crystal	space group	system	theory	remark	calculated electronic band gap [eV]
Cu5SnSi	P4/mmm	-	DFT-HSE06	-	0.0
Y6As2Sb3Bi	C2/m	-1.5% biaxial strain in the (001) plane	OFR2	-	0.0
ZnSnSSe	P63mc	-	DFT-HSE06	-	1.3
Ca2HfO6Ti	No. 87	pressure: 1.5 GPa	DFT-HSE06	-	4.6
FeGa4Sc2Sn2	No. 139	-	DFT (LDA)	-	0.0
copper(I) dicyanamide	No. 62	-2% biaxial strain parallel to (001)	DFT-HSE06	doubtful: it relaxed to a cell whose proportions differ from the given one's by over 8%	4.6
TiMnFePt	F-43m	+2.25% biaxial strain in the (001) plane	rVV10	-	0.0
Ca2CuO6Ru	No. 146	at the lattice parameters of Ca2RuAgO6	HLE16	-	0.2
InPt2Y2	No. 127	+3% biaxial strain parallel to (001)	DFT-HSE06	-	0.0
MnO6SrTe	No. 149	-	LDA+U	-	2.2
AlMg3Pd4	No. 229	-	HSE12s	-	0.0
TaW2Al5	P4/mmm	-	DFT-HSE06	-	0.0
GaGeIn2Zn2	No. 1	-	DFT (LDA)	-	0.0
AgS2Tm	No. 166	at the lattice parameters of KTmS2	DFT-HSE06	doubtful: the cells may be in different spin or electronic states, so their differences needn't come from the stated change	0.0
AgBi2Cu4Ni5	No. 8	-	DFT-HSE06	-	0.0
PtCu	C2	on the lattice of NiCu	DFT-PBEsol	-	0.0
CdS6V2	No. 12	-	optB88-vdW	-	0.0
FeGaSi2	No. 63	-	r²SCAN-L	-	0.0
C7H3F2N	No. 11	pressure: 6 GPa	rVV10	-	2.9
NiTeTl	No. 12	-	DFT-HSE06	-	0.0
tin ditelluride	No. 205	-	DFT (LDA)	-	0.0
dry ice (carbon dioxide)	-	uniaxial [110] strain of +1.5%	DSH	-	12.3
GeHf3Si3Zr	No. 6	-	DFT-HSE06	-	0.0
MgZn3S3Te	P3m1	+6.75% shear strain between [0001] and [1-100]	PBEsol0	-	1.9